DFT results

Formula, Symmetry, Theory, Maximum long-time d-shell magnetic moment in the paramagnetic phase [Bohr magnetons], Largest instantaneous d-shell moment m_inst [Bohr magnetons]
MnRh2In4, P4/mmm, PBEsol+DMFT, 3.328, 3.511
MoBaSbO₆, "P312, No. 149", PBEsol+DMFT, 0.668, 1.621